First-principles data

Crystal; Case; Theory; Remark; Result
layered hexagonal ZnO doped with 8.33 cat% Cd, held flat; clamped to the wurtzite phase's (0001) plane at -2% biaxial strain, one quasi-random Zn44Cd4O48 cell; DFT-r2SCAN; not checked against measurements; "unit-cell parameter a 3.202 Å; c lattice parameter 5.454 Å"
Be+Ge co-substituted AlN in the zinc blende structure (cation site fractions: Be 8.33%, Ge 8.33%); stress-free, one quasi-random Al40Be4Ge4N48 cell; r2SCAN+rVV10; not checked against measurements; unit-cell parameter a 4.342 Å
w-Zn0.67Mg0.33O with 4.17% In and 2.08% compensating vacancies on the cation sublattice; stress-free, one quasi-random Zn29Mg16In2O48 cell; DFT-r2SCAN; not checked against measurements; "unit-cell parameter a 3.279 Å; c lattice parameter 5.117 Å"
polar orthorhombic (Pca2_1) HfO2, Sr on 3.12% of cation sites, compensating O vacancies on 1.56% of O sites, uncompensated O vacancies on 3.12% of O sites; stress-free, one quasi-random Hf31SrO61 cell; DFT-HSE06; not checked against measurements; "unit-cell parameter a 5.256 Å; lattice parameter b 5.034 Å; c lattice parameter 5.072 Å"
rocksalt-structured GaN with 2.08% of its cation sites taken by Li and 4.17% by Hf; stress-free, one quasi-random Ga45Hf2LiN48 cell; DFT (LDA); not checked against measurements; unit-cell parameter a 4.203 Å
a (101) superlattice of rutile TiO2 and SnO2; 1 and 3 cation planes in turn, stress-free, space group Pc, the ideal rutile cell's axes; r2SCAN+rVV10; not checked against measurements; "cell parameter a 4.704 Å; b 4.714 Å; unit cell parameter c 3.147 Å; V_cell/Z 34.88 Å^3; largest departure of a unit-cell angle from 90° 0.1 degrees"
Li+P co-substituted AlN in the zinc blende structure (cation site fractions: Li 12.5%, P 12.5%); stress-free, one quasi-random Al36Li6P6N48 cell; DFT (LDA); not checked against measurements; unit-cell parameter a 4.313 Å
CaO in the rock-salt structure with Zn occupying 8 of the 16 Ca sites in the cell; one quasi-random cell, stress-free, space group P1, pseudocubic axes a ≤ b ≤ c; DFT (LDA); not checked against measurements; "cell parameter a 4.445 Å; b 4.537 Å; unit cell parameter c 4.552 Å; V_cell/Z 22.95 Å^3; largest departure of a unit-cell angle from 90° 0.3 degrees"
polar orthorhombic (Pca21) Hf0.75Zr0.25O2 with Ca on 6.25% of the cation sites and compensating vacancies on 3.12% of the O sites; stress-free, one quasi-random Hf23Zr7Ca2O62 cell; DFT-PBEsol; not checked against measurements; "unit-cell parameter a 5.244 Å; lattice parameter b 5.029 Å; c lattice parameter 5.089 Å"
layered hexagonal (held flat) AlN with Zn on 8.33% of the cation sites and Hf on 8.33% of the cation sites; clamped to the wurtzite phase's (0001) plane at -3% biaxial strain, one quasi-random Al40Zn4Hf4N48 cell; DFT-PBEsol; not checked against measurements; "unit-cell parameter a 3.074 Å; c lattice parameter 4.739 Å"
zb-Al0.75Sc0.25N supercell whose cation sublattice is 4.17% silicon and whose anion sublattice is 4.17% carbon; stress-free, one quasi-random Al34Sc12Si2C2N46 cell; DFT (LDA); not checked against measurements; unit-cell parameter a 4.457 Å
polar orthorhombic (Pca2_1) Hf0.5Zr0.5O2, Sr on 3.12% of cation sites, compensating O vacancies on 1.56% of O sites, uncompensated O vacancies on 3.12% of O sites; stress-free, one quasi-random Zr16Hf15SrO61 cell; DFT (LDA); not checked against measurements; "unit-cell parameter a 5.182 Å; lattice parameter b 5.007 Å; c lattice parameter 5.034 Å"
8-formula-unit BaTiO3 perovskite supercell with 4 Sr substituted for Ba and 4 Hf for Ti; one quasi-random cell, stress-free, space group P1, pseudocubic axes a ≤ b ≤ c; r2SCAN+rVV10; not checked against measurements; "cell parameter a 4.037 Å; b 4.050 Å; unit cell parameter c 4.051 Å; V_cell/Z 66.22 Å^3; mean angle subtended at a shared anion by adjacent octahedral cations 169.7 degrees; largest departure of a unit-cell angle from 90° 0.1 degrees"
Na+Ga co-substituted ZnO in the zinc blende structure (cation site fractions: Na 4.17%, Ga 4.17%); stress-free, one quasi-random Zn44Na2Ga2O48 cell; DFT-r2SCAN; not checked against measurements; unit-cell parameter a 4.567 Å
layered hexagonal ZnS doped with 25 cat% Ca, held flat; stress-free, one quasi-random Zn36Ca12S48 cell; DFT-r2SCAN; not checked against measurements; "unit-cell parameter a 4.139 Å; c lattice parameter 5.827 Å"
layered hexagonal (held flat) AlN with P on 8.33% of the anion sites; stress-free, Al48P4N44 cell; DFT-PBEsol; not checked against measurements; "unit-cell parameter a 3.345 Å; c lattice parameter 4.350 Å"
polar o-HfO2 (Pca21) with 12.5% La on the cation sublattice, 3.12% compensating vacancies on the O sublattice and sequential dopant filling of neighboring cation planes normal to the a axis; stress-free, Hf28La4O62 cell; DFT-HSE06; not checked against measurements; "unit-cell parameter a 5.296 Å; lattice parameter b 5.123 Å; c lattice parameter 5.131 Å"
(Li, Hf) co-doped layered hexagonal GaN with 8.33% Li and 16.7% Hf on the cation sites, layers held flat; stress-free, one quasi-random Ga36Hf8Li4N48 cell; DFT-r2SCAN; not checked against measurements; "unit-cell parameter a 3.399 Å; c lattice parameter 4.637 Å"
anatase TiO2 supercell of 16 formula units with 3 Ta and 1 Li substituting for Ti; lowest arrangement found, stress-free, space group Pmm2, the ideal anatase cell's axes a ≤ b; DFT (LDA); not checked against measurements; "cell parameter a 3.764 Å; b 3.793 Å; unit cell parameter c 9.515 Å; V_cell/Z 33.96 Å^3"
Sr+Ti co-substituted AlN in the zinc blende structure (cation site fractions: Sr 12.5%, Ti 12.5%); stress-free, one quasi-random Al36Sr6Ti6N48 cell; DFT (LDA); not checked against measurements; unit-cell parameter a 4.500 Å
layered hexagonal (held flat) ZnO with Na on 8.33% of the cation sites and In on 8.33% of the cation sites; stress-free, one quasi-random Zn40Na4In4O48 cell; DFT-r2SCAN; not checked against measurements; "unit-cell parameter a 3.479 Å; c lattice parameter 4.489 Å"
Zn0.67Mg0.33O in the flat-layer P6_3/mmc-type hexagonal structure (planarity imposed), cation sites 8.33% occupied by Ga and 4.17% vacant for charge neutrality; stress-free, one quasi-random Zn26Mg16Ga4O48 cell; DFT-PBEsol; not checked against measurements; "unit-cell parameter a 3.433 Å; c lattice parameter 4.353 Å"
8-formula-unit CaTiO3 perovskite supercell with 1 La substituted for Ca and 1 Sc for Ti; one quasi-random cell, stress-free, space group P1, pseudocubic axes a ≤ b ≤ c; r2SCAN+rVV10; not checked against measurements; "cell parameter a 3.835 Å; b 3.846 Å; unit cell parameter c 3.848 Å; V_cell/Z 56.76 Å^3"
Sr+Si co-substituted AlN in the zinc blende structure (cation site fractions: Sr 16.7%, Si 16.7%); stress-free, one quasi-random Al32Sr8Si8N48 cell; r2SCAN+rVV10; not checked against measurements; unit-cell parameter a 4.516 Å
B+Y co-substituted AlN in the zinc blende structure (cation site fractions: B 4.17%, Y 4.17%); stress-free, one quasi-random Al44B2Y2N48 cell; DFT-PBEsol; not checked against measurements; unit-cell parameter a 4.382 Å
polar orthorhombic (Pca21) Hf0.5Zr0.5O2 with Sr on 3.12% of the cation sites and W on 3.12% of the cation sites; stress-free, one quasi-random Hf15Zr15SrWO64 cell; DFT-PBEsol; not checked against measurements; "unit-cell parameter a 5.255 Å; lattice parameter b 5.049 Å; c lattice parameter 5.073 Å"
(Mg, Zr) co-doped layered hexagonal GaN with 8.33% Mg and 8.33% Zr on the cation sites, layers held flat; clamped to the wurtzite phase's (0001) plane at 0% biaxial strain, one quasi-random Ga40Mg4Zr4N48 cell; r2SCAN+rVV10; not checked against measurements; "unit-cell parameter a 3.232 Å; c lattice parameter 4.970 Å"
rocksalt Al0.75Sc0.25N with compensating vacancies on 2.08% of the cation sites and on 2.08% of the N sites; stress-free, one quasi-random Al35Sc12N47 cell; DFT (LDA); -; unit-cell parameter a 4.142 Å
polar orthorhombic (Pca21) ZrO2 with Ga on 9.38% of the cation sites and V on 9.38% of the cation sites; stress-free, one quasi-random Zr26Ga3V3O64 cell; DFT-PBEsol; "not checked against measurements; the polar phase is strongly distorted"; "unit-cell parameter a 5.285 Å; lattice parameter b 5.004 Å; c lattice parameter 5.042 Å"
wurtzite GaN with Mg on 12.5% of the cation sites and W on 4.17% of the cation sites; stress-free, one quasi-random Ga40Mg6W2N48 cell; DFT-r2SCAN; not checked against measurements; "unit-cell parameter a 3.222 Å; c lattice parameter 5.203 Å"
(Ca, Hf) co-doped layered hexagonal AlN with 8.33% Ca and 8.33% Hf on the cation sites, layers held flat; clamped to the wurtzite phase's (0001) plane at 0% biaxial strain, one quasi-random Al40Ca4Hf4N48 cell; DFT (LDA); not checked against measurements; "unit-cell parameter a 3.185 Å; c lattice parameter 4.474 Å"
rocksalt-structured AlN with 8.33% of its cation sites taken by In and 8.33% by Gd; stress-free, one quasi-random Al40In4Gd4N48 cell; r2SCAN+rVV10; not checked against measurements; unit-cell parameter a 4.208 Å